Calculated properties

Within r²SCAN, interstitial Ni in alpha-NbO2 (I41/a) (remark: this charge state isn't settled) is found to have a shortest Ni–O separation, defect charge +6 of 1.86 Å, a shortest Ni–O separation, defect charge +3 of 1.85 Å, a shortest Ni–O separation, defect charge +2 of 1.84 Å and a shortest Ni–O separation, defect charge 0 of 1.83 Å.
Within HSE, a nickel interstitial defect (Ni_i) in ceria (CeO2) (remark: this charge state isn't settled) is found to have a shortest Ni–O separation, defect charge +6 of 1.85 Å, a shortest Ni–O separation, defect charge +5 of 1.88 Å, a shortest Ni–O separation, defect charge +2 of 2.15 Å, a shortest Ni–O separation, defect charge +1 of 2.04 Å and a shortest Ni–O separation, defect charge 0 of 2.08 Å.